Calculated properties

Formula & Symmetry & Case & Theory & Result \\
\hline
Au3Mg4 & I4/mmm & +3.6% biaxial strain in the (110) plane & r²SCAN & lattice parameter a 3.566 angstrom; cell parameter along the c axis 21.47 angstrom; mass density 8.383 g/cm3; nearest-neighbor distance averaged over all atoms 2.752 angstrom; minimum first-shell distance around Au 2.673 angstrom; distance from Au to its farthest first-shell neighbor 3.566 angstrom \\
Zr4Co5Ag3Sn4 & P-43m & - & HSE06 & density of states within about 0.4 eV of the Fermi energy 0.322 states/eV per atom; spin polarisation in the vicinity of the Fermi level -12.40 %; maximum spin magnetic moment on a single atom 1.940 μ_B \\